Calculated properties

1. the gas-phase reaction Hf(CH3O)(MeCp)2(CH3) + SiH3OH → Hf(OSiH3)(MeCp)2(CH3) + CH3OH, second reactant: a molecular model of a lone silanol, in its smallest model; surface modeled: silica: transition-state theory with Eckart tunneling on ωB97M-V//ωB97X-D3(BJ) (remark: not checked against measurements; overstated, as the saddle lies below the reactants) base-10 logarithm of the limiting high-pressure rate constant k∞ in cm³ molecule⁻¹ s⁻¹ at 100 °C -15.2, base-10 logarithm of the limiting high-pressure rate constant k∞ in cm³ molecule⁻¹ s⁻¹ at 200 °C -15.4, base-10 logarithm of the limiting high-pressure rate constant k∞ in cm³ molecule⁻¹ s⁻¹ at 300 °C -15.5, base-10 logarithm of the limiting high-pressure rate constant k∞ in cm³ molecule⁻¹ s⁻¹ at 400 °C -15.6
2. gas-phase reaction MoO2Br2 + SiH3OH → MoO(OSiH3)(OH)Br2, second reactant: a molecular model of a lone silanol, in its smallest model; surface modeled: silica: transition-state theory with Eckart tunneling on CCSD(T)//ωB97X-D3(BJ) (remark: not checked against measurements; its basis overbinds saddles with such heavy atoms, so the barrier is probably too low) base-10 logarithm of the limiting high-pressure rate constant k∞ in cm³ molecule⁻¹ s⁻¹ at 100 °C -24.6, base-10 logarithm of the limiting high-pressure rate constant k∞ in cm³ molecule⁻¹ s⁻¹ at 200 °C -22.7, base-10 logarithm of the limiting high-pressure rate constant k∞ in cm³ molecule⁻¹ s⁻¹ at 300 °C -21.4, base-10 logarithm of the limiting high-pressure rate constant k∞ in cm³ molecule⁻¹ s⁻¹ at 400 °C -20.4
3. the gas-phase protolysis WH2Cp2 + HCl → WHCp2Cl + H2: transition-state theory with Eckart tunneling on PW6B95-D3(BJ)//ωB97X-D3(BJ) (remark: the same calculation in ωB97M-V missed its lab check on rates) base-10 logarithm of the limiting high-pressure rate constant k∞ in cm³ molecule⁻¹ s⁻¹ at 100 °C -27.9, base-10 logarithm of the limiting high-pressure rate constant k∞ in cm³ molecule⁻¹ s⁻¹ at 200 °C -24.6, base-10 logarithm of the limiting high-pressure rate constant k∞ in cm³ molecule⁻¹ s⁻¹ at 300 °C -22.5, base-10 logarithm of the limiting high-pressure rate constant k∞ in cm³ molecule⁻¹ s⁻¹ at 400 °C -20.9
4. formation of Rh(SiH₂Cl)Cl₂(PF₃) from RhCl(PF₃) and SiH₂Cl₂ by gas-phase oxidative addition: transition-state theory with Eckart tunneling on ωB97M-V//ωB97X-D3(BJ) (remark: this method missed its lab check on rates; in ωB97M-V at 300 °C it's limited by collisions, so only an upper bound; needs a change of spin, so may be far slower; overstated, as the saddle lies below the reactants; may be far slower at low pressure) singlet-channel log₁₀[k∞(100 °C)/(cm³ molecule⁻¹ s⁻¹)] -9.6, singlet-channel log₁₀[k∞(200 °C)/(cm³ molecule⁻¹ s⁻¹)] -9.5, singlet-channel log₁₀[k∞(300 °C)/(cm³ molecule⁻¹ s⁻¹)] -9.7, singlet-channel log₁₀[k∞(400 °C)/(cm³ molecule⁻¹ s⁻¹)] -10.3
5. the gas-phase protolysis Mo(CH2CHCH2)Cp(CO)2 + N2H4 → Mo(NH2NH)Cp(CO)2 + CH3CHCH2: transition-state theory with Eckart tunneling on PW6B95-D3(BJ)//ωB97X-D3(BJ) (remark: the same calculation in ωB97M-V missed its lab check on rates) base-10 logarithm of the limiting high-pressure rate constant k∞ in cm³ molecule⁻¹ s⁻¹ at 100 °C -30.1, base-10 logarithm of the limiting high-pressure rate constant k∞ in cm³ molecule⁻¹ s⁻¹ at 200 °C -26.8, base-10 logarithm of the limiting high-pressure rate constant k∞ in cm³ molecule⁻¹ s⁻¹ at 300 °C -24.6, base-10 logarithm of the limiting high-pressure rate constant k∞ in cm³ molecule⁻¹ s⁻¹ at 400 °C -23.0
6. the gas-phase oxidative addition Rh(acac)(CO) + CH4 → RhH(acac)(CH3)(CO), acac: acetylacetonate: transition-state theory with Eckart tunneling on r2SCAN-D4//ωB97X-D3(BJ) (remark: the same calculation in ωB97M-V missed its lab check on rates; overstated, as the saddle lies below the reactants; may be far slower at low pressure) base-10 logarithm of the limiting high-pressure rate constant k∞ in cm³ molecule⁻¹ s⁻¹ at 100 °C -9.3, base-10 logarithm of the limiting high-pressure rate constant k∞ in cm³ molecule⁻¹ s⁻¹ at 200 °C -9.3, base-10 logarithm of the limiting high-pressure rate constant k∞ in cm³ molecule⁻¹ s⁻¹ at 300 °C -9.6, base-10 logarithm of the limiting high-pressure rate constant k∞ in cm³ molecule⁻¹ s⁻¹ at 400 °C -9.9
7. abstraction Al(CH₃)₂Cl(g) + Cl(g) → Al(CH₂)(CH₃)Cl(g) + HCl(g): transition-state theory with Eckart tunneling on PW6B95-D3(BJ)//ωB97X-D3(BJ) (remark: in ωB97M-V at 300 °C it's limited by collisions, so only an upper bound; overstated, as the saddle lies below the reactants; the pair may be trapped as a complex) base-10 logarithm of the limiting high-pressure rate constant k∞ in cm³ molecule⁻¹ s⁻¹ at 100 °C -9.4, base-10 logarithm of the limiting high-pressure rate constant k∞ in cm³ molecule⁻¹ s⁻¹ at 200 °C -9.3, base-10 logarithm of the limiting high-pressure rate constant k∞ in cm³ molecule⁻¹ s⁻¹ at 300 °C -9.4, base-10 logarithm of the limiting high-pressure rate constant k∞ in cm³ molecule⁻¹ s⁻¹ at 400 °C -9.5
8. the gas-phase ligand exchange WCl6 + AlH(CH3)2 → WHCl5 + Al(CH3)2Cl: transition-state theory with Eckart tunneling on PBE0-D3(BJ)//ωB97X-D3(BJ) (remark: not checked against measurements) base-10 logarithm of the limiting high-pressure rate constant k∞ in cm³ molecule⁻¹ s⁻¹ at 100 °C -16.0, base-10 logarithm of the limiting high-pressure rate constant k∞ in cm³ molecule⁻¹ s⁻¹ at 200 °C -15.5, base-10 logarithm of the limiting high-pressure rate constant k∞ in cm³ molecule⁻¹ s⁻¹ at 300 °C -15.2, base-10 logarithm of the limiting high-pressure rate constant k∞ in cm³ molecule⁻¹ s⁻¹ at 400 °C -14.9